Computed values

Crystal  Case  Method  Remark  Result
glassy Ta2O5  reaction Ta-O + NH3 → Ta-NH2 + H-O of one molecule with one Ta-O bond, at one 2.13 Å bond picked as typical, with the attacked Ta bonded to 6 O, and the leaving O to 3 Ta at angles of 98° and 147° to the bond  transition-state theory on r2SCAN+rVV10  not checked against measurements; a learned potential made the glass; may be several orders of magnitude too high; the search is unsure in glasses with a metal; rough, as the saddle's unstable mode wasn't resolved; the attacked bond doesn't fully break; no tunnelling or back reaction  lg k at 25 °C (rate constant k in s⁻¹, reactant molecule already beside the bond) -10.3; lg r at 25 °C (reaction frequency r per bond in s⁻¹, gas uptake equilibrated at 1 bar) -23.1
amorphous SiO2 surface with an OH density of 4.1 nm⁻²  etch step (*O)2SiF2 + HCl(g) → (*O)SiClF2 + *OH (HCl breaking the Si-O back bond; once the site has reacted with 1 HF), at a site where one Si atom starts bonded to F at 1.57, F at 1.58, O at 1.59, O at 1.61 Å, 1.45 nm² cell  ωB97M-V//r2SCAN+rVV10  r2SCAN+rVV10 missed its lab check on barriers; one patch of a glass that a learned potential made; one site of one small amorphous model; the surface is metastable, as it has a lower form  barrier height measured from the adsorbed state 1.45 eV; ETS − E_separated reactants 1.07 eV; reverse reaction barrier 1.06 eV
the reaction Mo(N(CH3)2)4* → Mo(CH3NCH2)(N(CH3)2)3* + H* on Mo(110) precovered with 14.3 Si per nm²  1.75 nm² cell  optB88-vdW//rev-vdW-DF2  this method puts whole depositions too far uphill; includes a transfer of charge that depends on the cell, and is probably overstated; an adsorbed state may be short-lived; the surface itself rearranges  reaction energy with each species adsorbed separately -1.45 eV
the gas-phase ligand exchange RhCl(PF3)2 + AlH3 → RhH(PF3)2 + AlH2Cl  -  ωB97M-V//ωB97X-D3(BJ)  not checked against measurements  enthalpy of reaction at 298 K -72.2 kJ/mol; reaction Gibbs energy ΔrG at 100 °C and 1 bar -79.6 kJ/mol; reaction Gibbs energy ΔrG at 200 °C and 1 bar -82.1 kJ/mol; reaction Gibbs energy ΔrG at 300 °C and 1 bar -84.7 kJ/mol; reaction Gibbs energy ΔrG at 400 °C and 1 bar -87.3 kJ/mol
Si(110) with a monolayer of H (one on each outermost Si atom)  etch step (*Si)(*SiH)2SiF + HCl(g) → (*SiH)2SiClF + *SiH (HCl breaking the Si-Si back bond), 1.25 nm² cell  r2SCAN+rVV10  its k-points omit Γ, so the gap may be too wide  E_HOMO (slab, before reaction, vs. vacuum) -5.45 eV; E_LUMO − E_vac of the slab before reaction -3.37 eV
reaction AlCpCl2* → AlCpCl* + Cl* on Al/Co-terminated CoAl(110)  -  r2SCAN+rVV10//rev-vdW-DF2  this method puts whole depositions too far uphill; the slab's lower magnetic state isn't used  reaction energy with each species adsorbed separately -0.20 eV
amorphous InGaZnO4 quenched at 270 K/ps  O atom (bonded to 3 In and 1 Zn at 2.06 to 2.19 Å), defect-free, quenched sample 3  r2SCAN with semicore states  such values missed their lab check; a learned potential made the glass  nuclear quadrupole coupling constant C_Q of ¹⁷O 3.31 MHz
4H-CSi  C-site Be, on the quasi-cubic site of C, net spin 3 μB at charge +1 and 2 μB at charge 0  DD-r2SCAN  one charge is never the lowest (negative U); the same atoms are lower as another defect; the spin is unsure; from an extrapolated curve; such barriers missed their lab check, and real ones can be far lower  Eb,n (classical, CC diagram, q = +1 before capture) 1.81 eV; classical hole capture barrier at charge 0 from the configuration coordinate diagram 0.39 eV
the gas-phase dissociative ionization e⁻ + ReBr3 → ReBr2 + Br⁺ + 2 e⁻  -  ωB97M-V//ωB97X-D3(BJ)  not checked against measurements  0 K thermochemical limit for the reaction 14.37 eV
O_Si in NiSi(111) (Ni/Si-terminated, site depth 4.9 Å)  axes b < a < c, O relaxes off the site  r2SCAN+rVV10 on rescaled rev-vdW-DF2 geometries  the same calculation in rev-vdW-DF2 missed its lab check on pure metals; a whole plane shifted sideways, so it may depend on the slab's size  formation energy of substitutional O on the Si site relative to H2O(g) − H2(g) and Si(s) 3.06 eV
H_i near the SiO2/Si-strained Si0.5Ge0.5(001) interface  1.8 Å into the amorphous SiO2 from interface 1, bonded to 1 Si at charge +1, bonded to 1 Si at charge -1  HISS  one site in one model; shallow levels aren't counted  equilibrium trap charge state with the Fermi level at Ev of Si0.5Ge0.5 0.00 e; favored charge state under n-type-limit conditions, EF = EC of Si0.5Ge0.5 -1 e
Cl substituting for Co at the coincidence interface of B20 CoSi(001) with N-terminated TiN(111)  substituting for Co 1.0 Å from the interface plane, one solute atom per 1.15 nm², matched at 6:15 surface cells, rotated by 0°, TiN strained by 1.5% and -2.4%  r²SCAN  not checked against measurements; an idealized interface, with no sites tried inside the TiN; may not be fully relaxed; the host has moments that may be an artifact; the interface was relaxed in a higher electronic state; the solute relaxes over 1 Å off that site  solute segregation energy, referenced to a substitutional site in bulk CoSi (negative values favour segregation) -4.50 eV
loss of OH⁺ from gaseous V(OH)3⁺ to leave neutral V(OH)2  -  ωB97M-V//ωB97X-D3(BJ)  not checked against measurements  dissociation energy (T = 0 K) 9.16 eV
Ni adatom on Si-terminated fluorite NiSi2(111)  ideal cut, lowest-energy termination  GGA-PBEsol  the same calculation in r2SCAN missed its lab check on pure metals' adatoms; which defect holds an off-stoichiometry is unsure; a lower path may exist; this ideal face wouldn't be stable in equilibrium  activation energy Q for diffusion, formation plus migration, at exact stoichiometry and 300 °C 2.73 eV
the gas-phase reaction SiBr(CH3)3 → Si(CH2)(CH3)2 + HBr  -  r2SCAN+rVV10//PBE0-D3(BJ)  the same calculation in ωB97M-V missed its lab check on main-group barriers; the saddle lies below the separated products  ΔH‡_298 (single step) 284.1 kJ/mol
cubic zinc-blende AlN with 50% of the cations substituted by Lu  stress-free, one quasi-random Al24Lu24N48 cell  r2SCAN+rVV10  -  ECN of Al 4.0; average bond distance of Al to its bonded neighbors 1.932 Å; ECN of Lu 4.0; average bond distance of Lu to its bonded neighbors 2.172 Å; ECN of N 3.6; average bond distance of N to its bonded neighbors 2.013 Å
gas-phase dissociative ionization e⁻ + Sn(tBu)(NMe2)2 → Sn(tBu)(NMe2)⁺ + NMe2 + 2 e⁻  -  PBE0-D3(BJ)//ωB97X-D3(BJ)  not checked against measurements  0 K thermochemical limit for the reaction 7.99 eV
a free-standing (101) film of 5 cation layers cut from tetragonal (P42/nmc) Hf0.5Zr0.5O2  indexed on a 3.6 × 3.6 × 5.2 Å cell, Hf and Zr in alternate planes, with 4 H2O taken up on each face per 45 Å² cell  LDA on r2SCAN+rVV10 geometries  not checked against measurements; it may have no barrier to the lower form; sensitive to the arrangement of H; only metastable  vacuum-level difference ΔE_vac between the two sides (absolute value) 0.02 eV
bare NiAl(110)  Si atom (in H7NSi3; bonded to 3 H and N) of reacted trisilylamine (split into H7NSi3 (on Al and Ni) and 2 × H (on Ni)), coverage 1.08 per nm²  RPBE ΔSCF on r2SCAN+rVV10 geometries  its lab check passed, but had no case like this; other products may be lower  Si 2p3/2 BE (vs. EF, one-point calibration to experiment) 101.00 eV
amorphous indium gallium oxide with an atomic In:Ga ratio of 1:5  Ga atom (bonded to 4 O; 3.72 Å from the defect) at an O vacancy (charge +2; the missing O was bonded to 4 Ga; nearest metals Ga at 2.2 Å, Ga at 2.2 Å, Ga at 2.5 Å, Ga at 2.7 Å and Ga at 3.5 Å)  r²SCAN  not checked against measurements; a learned potential made the glass; without the cell's charged background, about 0.2 eV higher per unit of positive charge; with the core hole its sign may differ  ΔEB(Ga 1s, initial state) with respect to the pristine-film Ga average 0.27 eV; Ga 1s binding energy shift in the initial-state approximation, relative to the same atom without the defect 0.02 eV
loss of one H from SiH3OC(CF3)(CHC(CF3)(O))* to form SiH2OC(CF3)(CHC(CF3)(O))* and H* on rhodium (211)  -  rev-vdW-DF2  not checked against measurements  reaction energy with each species adsorbed separately -1.49 eV
bare monoclinic ZrO2(-111)  F atom (in F5W; bonded to W; 1.3 Å above the adsorbate-free surface's top heavy atom) of reacted WF6 (split into F5W (on O and Zr) and F (on Zr)), coverage 0.75 per nm²  r2SCAN ΔSCF on r2SCAN+rVV10 geometries  not checked against measurements; other products may be lower  F 1s XPS chemical shift referenced to the F atom bonded to W in the free WF6 molecule -2.86 eV; F 1s CLS in the initial-state approximation, relative to F bonded to W in isolated WF6 molecules -1.30 eV; F 1s BE shift due to final-state effects, referenced to F bound to W in WF6 vapor -1.56 eV
polar orthorhombic Hf0.5Zr0.5O2 with Si substituting for 6.25% of the cations  (111) film at 0% biaxial strain, one quasi-random Hf15Zr15Si2O64 cell, uniform polarization reversal with the polar and spacer layers swapping roles  r2SCAN+rVV10  another path to the same state is lower  transition-state volume per cation 34.56 Å³; theoretical band-gap energy (at the transition state) 5.0 eV
splitting of the silicon–oxygen bond of SiF3-OGe(OH)3, a cluster mimicking the oxide formed from SiGe, by a water molecule in aqueous solution  3 further explicit waters, in pure water, associative path  ωB97M-V/SMD//B3LYP-D4  this method missed its lab check  Gibbs energy ΔG at 25 °C of the third intermediate (an adduct) referenced to infinitely separated reactants 16.3 kJ/mol; ΔG‡ of TS4 (Si–O bond scission) measured from the separated reactants at 25 °C 26.6 kJ/mol; ΔG of the product complex vs. separated reactants (25 °C) 13.9 kJ/mol
reaction Ru(cymene)(chd)(g) + 32 N2O(g) → Ru(s) + 16 CO2(g) + 11 H2(g) + 32 N2(g)  chd: 1,3-cyclohexadiene, cymene: p-cymene  rev-vdW-DF2  this method missed its lab check, putting depositions too far uphill  ZPE-uncorrected reaction energy (electronic energies only) -70.61 eV; thermodynamic driving force as ΔG of reaction at 200 °C, each gas at 1 bar -91.46 eV; thermodynamic driving force as ΔG of reaction at 300 °C, each gas at 1 bar -95.09 eV; thermodynamic driving force as ΔG of reaction at 400 °C, each gas at 1 bar -98.81 eV
the gas-phase dissociative ionization e⁻ + WOF4 → WOF3 + F⁺ + 2 e⁻  -  PBE0-D3(BJ)//ωB97X-D3(BJ)  not checked against measurements  0 K thermochemical limit for the reaction 22.88 eV
AlF3 in the amorphous phase  reaction Al* + 3 F* + HNMe2(g) → Al vacancy + AlF2(NMe2)(g) + HF(g) at a top Al atom (originally bonded to 5 F), 1.39 nm² cell  HSE06-D3(BJ)//r2SCAN+rVV10  r2SCAN+rVV10 missed its lab check on which materials etch; one site of one small amorphous model  energy change of the overall reaction per etched atom 4.76 eV
gaseous SnH3(NHtBu)⁻  doublet, anion of: (tert-butylamido)trihydridotin  ωB97X-D3(BJ)  the ion is at best metastable  zero-point vibrational energy 4.201 eV
cleavage of the Si–C bond in Si(OH)2F-CH3, a molecular model of low-k organosilicate glass, by the OH⁻ ion in water  3 further explicit waters, etchant at 1 mol/L, associative path  B3LYP-D4/C-PCM  this method missed its lab check  Gibbs energy change at 25 °C on going from the structure at the foot of the ωB97M-V barrier to the one at its top 164.9 kJ/mol
gas-phase reaction Ir(MeCp)(C2H4)2 → Ir(C2H4)2 + MeCp  -  PBE0-D3(BJ)  -  shortest Ir-C distance to the leaving ligand in the reactant 2.175 Å; maximum Ir-C distance to the leaving ligand in the reactant 2.273 Å; total Wiberg-Mayer bond index to the leaving ligand 1.27; net Bader charge on the leaving group in the reactant -0.19 e; ΔE_elec for dissociation into unrelaxed fragments 526 kJ/mol
CH3CH2CH2CH3(a) → CH3CH2CH2CH2(a) + H(a) on the (110) face of CsCl-prototype RuSi terminated by both Ru and Si  -  harmonic transition-state theory on RPBE//rev-vdW-DF2  the reactant is unbound in this method, so this means little  log10(kf/s⁻¹) at 200 °C -0.6; log10(kf/s⁻¹) at 300 °C 1.6; log10(kf/s⁻¹) at 400 °C 3.2
wurtzite Al0.67Sc0.33N with O on 6.25% of the anion sites and compensating vacancies on 2.08% of the cation sites  stress-free, one quasi-random Al31Sc16N45O3 cell  LDA  -  longitudinal acoustic velocity along c (open circuit) 8.40 km/s